Calculated properties

According to r2SCAN+rVV10, a surface O atom (bonded to H and Si, and to Zr of the adsorbate; 0.3 Å below the adsorbate-free surface's top heavy atom) beside intact adsorbed ZrCl4 on dried amorphous SiO2 surface with strained, exposed Si and a free OH density of 1.4 nm⁻² (areal coverage of 0.69 per square nanometer) (remark: one small patch, and a learned potential made the glass; the surface is metastable, as it has a lower form; at best metastable, as a reacted form is lower) has a length of the O–H bond of 0.97 Å, a length of the O–Si bond of 1.66 Å and an oxygen–zirconium bond distance to the adsorbate of 2.35 Å.
According to r2SCAN+rVV10, a surface O atom (bonded to H and 2 Al, and to C of the adsorbate; donating 2 H bonds to O; level with the adsorbate-free surface's top heavy atom) beside intact adsorbed CH2 on hydroxyl-terminated α-Al2O3(0001) at a bridging OH coverage of 15.3 nm⁻² (areal coverage of 0.73 per square nanometer) (remark: at best metastable, as a reacted form is lower) has a length of the O–H bond of 0.99 Å, a minimum O–Al bond length of 1.90 Å, a max. O-Al bond distance of 2.12 Å, an oxygen–carbon bond distance to the adsorbate of 1.56 Å and a minimum d(H···A) for hydrogen bonds donated to O of 1.98 Å.